Computed values

Ge2Hf6Ni (space group P-62m, hexagonal); DFT-r2SCAN; density of states within about 0.2 eV of the Fermi level 0.801 states/eV per atom
C5HfSi4 (space group P3m1, trigonal); DFT-HSE06; electron effective mass 1.03 m_e
iron(III) niobate (space group F222, orthorhombic); DFT-HSE06; largest spin moment on one atom 4.124 μB
AgBa2NNi (space group P4/mmm, tetragonal); DFT-PBEsol; lowest optical phonon at the zone centre (negative if imaginary) 40.68 cm⁻¹
Bi3Cs2RbSSe3Te2 (space group P1, triclinic); DFT-r2SCAN; volume 35.5 Å³/atom
tetragonal NbO3Sr; DFT-r2SCAN; formation energy -3.10 eV/atom
CuNb8 (space group I4/mmm, tetragonal); PET-OMat-S (machine-learned potential); shear modulus (Hill average) 37.22 GPa; Young's modulus (Hill average) 104.0 GPa; elastic constant C11 227.7 GPa; elastic constant C12 144.3 GPa; elastic constant C13 136.7 GPa; elastic constant C33 237.3 GPa
HfMgRh4Zn2 (space group P4/mmm, tetragonal); DFT-PBEsol; resistivity at 300 K 9.1 μΩ cm